Computed values

Task: estimate the DFT-PBEsol result for the (100) surface of Pb5S2Se2Te (I4mm) (6.5 Å film).
Answer: ionization potential 4.45 eV